First-principles data

| Compound | Case | Theory | Remark | E_t − E_v (+2/0), 4H-SiC [eV] | E_t − E_v (+1/0), 4H-SiC [eV] | E_t − E_v (0/-2), 4H-SiC [eV] |
|---|---|---|---|---|---|---|
| interstitial carbon near the interfaces of SiO2 on the polar basal faces of 4H-SiC | 1.0 Å into the amorphous SiO2 from interface 1, the Si face, (0001), of 4H-SiC against SiO2, bonded to 1 H + 1 O + 1 Si at charge +2, bonded to 1 O + 3 Si at charge -2 | DFT-r2SCAN | one site in one model; one charge is only metastable; the defect moves or rebonds away from this site; the same calculation in HSE06 missed its lab check | -0.17 | -0.46 | 3.47 |